At the PBEsol on r²SCAN geometries level, vacancy-mediated migration of copper in molybdenum monocarbide (P6̄m2) (substituting for C, as a complex with a vacant C site) (remark: the same calculation in r2SCAN missed its lab check) shows an activation energy of diffusion at a fixed vacancy concentration of 1.53 eV.

According to transition-state theory on r²SCAN+rVV10, the reaction Si-CH3 + NH3 → Si-NH2 + CH4 of one molecule with one Si-CH3 bond in porous organosilicate glass (SiCOH) with two methyl groups to three Si (modelled as Si27C18O45H54) (at one 1.84 Å bond picked for a low transition state, with the attacked Si bonded to 3 O and 1 C, and the leaving C to 3 H and 1 Si at angles of 109°, 112° and 112° to the bond) (remark: not checked against measurements; the glass is a bond-switching model; no tunnelling or back reaction) has a log10 of the prefactor in s⁻¹ (including the zero-point term, 25 °C) of 12.6, a log10 of the rate constant in s⁻¹ (once the molecule is beside the bond, 400 °C) of -5.3, a log10 of the rate per bond in s⁻¹ (in equilibrium with the gas at 1 bar, 400 °C) of -9.0, a log10 of the prefactor in s⁻¹ (including the zero-point term, 400 °C) of 11.4, a log10 of the rate constant in s⁻¹ (once the molecule is beside the bond, 900 °C) of 1.4 and a log10 of the rate per bond in s⁻¹ (in equilibrium with the gas at 1 bar, 900 °C) of -2.7.

According to B2GP-PLYP-D3(BJ)//ωB97X-D3(BJ), the gas-phase dissociative ionization e⁻ + Si(iBu)F2 → SiF2⁺ + iBu + 2 e⁻ (remark: not checked against measurements) has a thermochemical threshold energy at 0 K of 12.31 eV.

At the r²SCAN+rVV10 level, the band of the scissor of NH2 bonded to Si (2 modes per cell) at the reacting site after the step N-H* + HfCl4 → N-HfCl3* + HCl on (2×1)-reconstructed Si(100) surface with each dimer capped by one NH₂ and one H and all NH₂ on the same side of the row (simulation cell of 1.2 nm²) (remark: not checked against measurements; this method's intensities are noisy on Si and Ge, and weak ones by twofold or more; the product may have lower forms) shows an infrared intensity (per cell, field normal to the surface) of 23 km/mol.

According to HSE06 ΔSCF on r²SCAN+rVV10 geometries, a Cl atom (bonded to Si, and to Ga of the surface) of intact adsorbed SiHCl3 on pristine surface of amorphous InGaZnO₄ (adsorption density 0.86 nm⁻²) (remark: not checked against measurements; one small patch, and a learned potential made the glass; partly dissociated, with a bond stretched by over 18%; at best metastable, as a reacted form is lower) has a core-level Cl 2p3/2 binding-energy shift (relative to Cl bonded to Si in gaseous SiHCl3) of -1.35 eV.

At the rev-vdW-DF2 level, SiF4 adsorbed on Mo(110) (remark: this method missed its lab check) shows an adsorption energy (negative if bound) of -0.22 eV and a formation energy (against HF(g), SiH4(g) and H2(g)) of -5.37 eV.

At the DFT-HSE06 level, wurtzite ZnO co-doped with Na (16.7% of cation sites) and Al (16.7% of cation sites) (fully relaxed, single Zn₃₂Na₈Al₈O₄₈ SQS) (remark: not checked against measurements) shows a static permittivity perpendicular to c (at fixed strain) of 8.10 and a static permittivity along c (at fixed strain) of 8.99.

At the transition-state theory on r²SCAN+rVV10 level, the reaction [C2H3O2]* + Ru(C6H6)(chd) → [C2H3O2]Ru(C6H6)* + chd (Ru(C6H6)(chd) = (benzene)(1,3-cyclohexadiene)ruthenium) at a full inhibitor layer of acetic acid (bound by AcOH → C2H3O2* + ½ H2; 5.6 per nm²) on TiN (100), bare (supercell area 1.78 nm², p_gas = 10 Pa) (remark: not checked against measurements; a higher saddle may lie on the way; a spectator ligand has slipped on or left its metal; from a constrained structure, not a true saddle; the constraint may raise the top; with estimated vibrations) shows a log10 of the reverse rate constant in s⁻¹ (250 °C) of 3.0.